Computed values

## single HF molecule on suspended graphene with one H-terminated nanopore (ten atoms of two adjacent rings missing, one H on each of 8 rim atoms), bound by physisorption
r²SCAN+rVV10 results
distance dCM along the surface normal from the sheet's mid-plane to the centre of mass: 1.25 Å
lateral distance of the center of mass from the defect center: 0.72 Å
angle between the line from the molecule's F to its H and the normal that points away from the sheet: 95 degrees
sum of the net atomic Bader charges in the molecule: -0.03 e
d_min(H_mol–C_sheet): 2.29 Å
shortest distance from the molecule's H to the sheet's H: 2.01 Å